Simulation summary

When RbMnCrSe2 (Cccm) is calculated with r2SCAN, the magnetization M is 0.00 μB/atom.

When SnScS$_2$Br (Pnma, No. 62) is calculated with PBE, the V/N is 26.7 Å3/atom.

When ScFe4Si8 (I4/mmm) is calculated with r2SCAN (remark: the magnetic order is undecided), the magnetization M is 0.00 μB/atom.

When Ta3S2 (Aem2) is calculated with r2SCAN, the density ρ is 11.00 g/cm3, the E$_{compound}$ − E$_{competing}$ phases is -50 meV/atom, the cohesive energy is 6.84 eV per atom and the Fermi-level density of states is 0.07 per eV per atom.

When NbCsI$_3$ (P6$_3$/mmc, No. 194) is calculated with r²SCAN+rVV10, the V/N is 38.2 Å3/atom.

When Be$_4$Mn$_7$Si$_{10}$ (I4/mmm, No. 139) is calculated with PBEsol (remark: the magnetic order is undecided), the maximum atomic magnetic moment μ$_{max}$ is 1.17 Bohr magnetons, the μ$_{0M}$ is 0.06 T, the unsigned degree of spin polarisation at E$_F$ is 49 % and the min(E$_{non}$-FM) − E$_{FM}$ is 0.0 meV per magnetic atom.

When SnPbAg$_4$Te$_4$ (P-3m1, No. 164) is calculated with HSEsol, the V/N is 27.1 Å3/atom.

When Cr$_2$NaF$_6$ (C2/c, No. 15) is calculated with r2SCAN, the magnetization M is 0.78 μB/atom.

When Re$_2$P (Pnma, No. 62) is calculated with PBE, the modulus of elasticity in shear is 184.7 GPa and the Young's modulus is 460 GPa.

When WMnBr$_4$ (C2, No. 5) is calculated with r²SCAN+U+rVV10, the density ρ is 5.26 g/cm3 and the E$_{compound}$ − E$_{competing}$ phases is 222 meV/atom.

We ran r2SCAN on RhFeAs$_4$ (P2/m, No. 10) and found that its formation enthalpy is -0.33 eV per atom.

When Pt$_2$MgO$_4$ (I4$_1$, No. 80) is calculated with r2SCAN, the V/N is 11.4 Å3/atom.

When Fe$_2$NaRbO$_4$ (Pc, No. 7) is calculated with PBE, the density ρ is 3.55 g/cm3 and the cohesive energy is 4.51 eV per atom.

When TaAgRb$_2$Te$_4$ (Fddd, No. 70) is calculated with r²SCAN+rVV10, the formation enthalpy is -0.75 eV per atom.

We ran r²SCAN+U on MnLiSbO$_4$ (Imma, No. 74) and found that its magnetization M is 0.00 μB/atom.

When Fe$_3$AgSe$_5$ (P1, No. 1) is calculated with HSE06, the calculated band gap is 1.54 eV.